First-principles data

Within LC-ωPBE-D3(BJ)/SMD//B3LYP-D4 with no outer waters, the aqueous equilibrium [Co(H2O)6]²⁺ + C6H4N3⁻ ⇌ [Co(C6H4N3)(H2O)5]⁺ + H2O (ligand, in any protonation state: benzotriazole) (remark: the same calculation in ωB97M-V/SMD missed its lab check; the method's mean absolute error on like measurements is 8.8 log units) is found to have a log K for binding at 25 °C of 8.5.
Within ωB97M-V/C-PCM//B3LYP-D4 with no outer waters, aqueous complex formation ([Cu(H$_{2}$O)$_{6}$]^2+ + C$_{2}$H$_{3}$O$_{3}$^- = [Cu(C$_{2}$H$_{3}$O$_{3}$)(H$_{2}$O)$_{4}$]^+ + 2 H$_{2}$O) (ligand, in any protonation state: glycolate) (remark: the same calculation in ωB97M-V/SMD missed its lab check) is found to have a log K for binding at 25 °C of 11.8.
Within r2SCAN-D4/SMD//B3LYP-D4 with no outer waters, [Ni(NH$_{2}$OH)(H$_{2}$O)$_{5}$]²⁺(aq) + NH$_{2}$OH(aq) ⇌ [Ni(NH$_{2}$OH)$_{2}$(H$_{2}$O)$_{4}$]²⁺(aq) + H$_{2}$O (ligand, in any protonation state: hydroxylamine) (remark: the same calculation in ωB97M-V/SMD missed its lab check; the method's mean absolute error on like measurements is 8.8 log units) is found to have a log K for binding at 25 °C of 3.2.
Within PBE0-D3(BJ)/SMD//B3LYP-D4 with 12 explicit outer waters, the aqueous equilibrium [Ru(H2O)6]³⁺ + C5H7O2⁻ ⇌ [Ru(C5H7O2)(H2O)4]²⁺ + 2 H2O (ligand, in any protonation state: acetylacetonate) (remark: the same calculation in ωB97M-V/SMD missed its lab check; the method's mean absolute error on like measurements is 2.2 log units) is found to have a log K for binding at 25 °C of 18.0.
Within r2SCAN-D4/SMD//B3LYP-D4 with no outer waters, the aqueous equilibrium [Fe(C2H5NO2)(OH)(H2O)4]²⁺ + C2H4NO2⁻ ⇌ [Fe(C2H4NO2)2(H2O)2]⁺ + 3 H2O (ligand, in any protonation state: glycinate) (remark: the same calculation in ωB97M-V/SMD missed its lab check; the method's mean absolute error on like measurements is 8.8 log units) is found to have a log K for binding at 25 °C of 15.2.
Within PBE0-D3(BJ)/SMD//B3LYP-D4 with 12 explicit outer waters, the complexation equilibrium [Ag(H$_{2}$O)$_{4}$]⁺ + C$_{2}$H$_{4}$NO$_{2}$⁻ ⇄ [Ag(C$_{2}$H$_{4}$NO$_{2}$)(H$_{2}$O)$_{2}$] + 2 H$_{2}$O in water (ligand, in any protonation state: glycinate) (remark: the same calculation in ωB97M-V/SMD missed its lab check; the method's mean absolute error on like measurements is 2.2 log units) is found to have a log K for binding at 25 °C of 3.4.
Within ωB97M-V/SMD//B3LYP-D4 with no outer waters, the complexation reaction [Cu(H$_{2}$O)$_{4}$]⁺ + C$_{3}$H$_{5}$NO$_{2}$S²⁻ → [Cu(C$_{3}$H$_{5}$NO$_{2}$S)(H$_{2}$O)]⁻ + 3 H$_{2}$O in water (ligand, in any protonation state: L-cysteinate) (remark: this method missed its lab check; the method's mean absolute error on like measurements is 8.1 log units) is found to have a log K for binding at 25 °C of 23.4 and a standard Gibbs free energy of reaction at 25 °C of -133.4 kJ/mol.
Within ωB97M-V/SMD//B3LYP-D4 with no outer waters, [CoF$_{2}$(H$_{2}$O)$_{4}$]⁺ + F⁻ ⇌ [CoF$_{3}$(H$_{2}$O)$_{3}$] + H$_{2}$O in water (remark: this method missed its lab check; the method's mean absolute error on like measurements is 8.1 log units) is found to have a log K for binding at 25 °C of 15.8 and a standard Gibbs free energy of reaction at 25 °C of -90.3 kJ/mol.
the aqueous equilibrium [Ru(H2O)6]²⁺ + C2O4²⁻ ⇌ [Ru(C2O4)(H2O)4] + 2 H2O (ligand, in any protonation state: oxalate) was studied in r2SCAN-D4/SMD//B3LYP-D4 with 12 explicit outer waters (remark: the same calculation in ωB97M-V/SMD missed its lab check; the method's mean absolute error on like measurements is 1.9 log units; a structure keeps a stray imaginary mode), where its log K for binding at 25 °C equals 9.1.
Within LC-ωPBE-D3(BJ)/SMD//B3LYP-D4 with no outer waters, the aqueous equilibrium [Fe(H2O)6]²⁺ + Cl⁻ ⇌ [FeCl(H2O)5]⁺ + H2O (remark: the same calculation in ωB97M-V/SMD missed its lab check; the method's mean absolute error on like measurements is 8.8 log units) is found to have a log K for binding at 25 °C of 8.3.
the aqueous equilibrium [Zn(H2O)6]²⁺ + C2H3O2⁻ ⇌ [Zn(C2H3O2)(H2O)5]⁺ + H2O (ligand, in any protonation state: acetate) was studied in ωB97M-V/C-PCM//B3LYP-D4 with no outer waters (remark: the same calculation in ωB97M-V/SMD missed its lab check), where its log K for binding at 25 °C equals 11.8.
the complexation equilibrium Au(H$_{2}$O)$_{2}$⁺ + C$_{2}$H$_{3}$N$_{3}$ = Au(C$_{2}$H$_{3}$N$_{3}$)(H$_{2}$O)⁺ + H$_{2}$O in aqueous medium (ligand, in any protonation state: 1,2,4-triazole) was studied in DLPNO-CCSD(T)/CBS//B3LYP-D4 plus ωB97M-V/SMD solvation with no outer waters (remark: the same calculation in ωB97M-V/SMD missed its lab check; the method's mean absolute error on like measurements is 9.5 log units), where its log K for binding at 25 °C equals 11.8.